Computed values

GaCl2I (C2/m), at 1.5 GPa
functional: HSE06+D3
distance from iodine to the furthest atom in its first coordination sphere: 2.456 Å
volumetric change: -16.93 %